Within HSE06, ordered In₀.₅Ga₀.₂₅Al₀.₂₅N (space group P1) (P1-ordered, unlike-pair fraction 56%) (remark: doubtful: it includes the strain energy of another functional's geometry) is found to have an energy relative to the Cm order of 0.440 meV/atom.
Within PBE, Bi1 Ge2 Sb1 Te5 (space group P1) (P1-ordered, unlike-pair fraction 67%) is found to have an energy relative to the Cm order of 0.469 meV/atom.
Al1 Ga1 In1 Sb3 (space group P1) (P1-ordered, unlike-pair fraction 56%) was studied in B3LYP (remark: doubtful: it includes the strain energy of another functional's geometry), where its energy relative to the Cm order equals 0.246 meV/atom.
ordered AlP₀.₅As₀.₅ (space group Pm) was studied in PBE+D3(BJ) (remark: doubtful: it includes the strain energy of another functional's geometry), where its energy relative to the Cm order equals 2.479 meV/atom.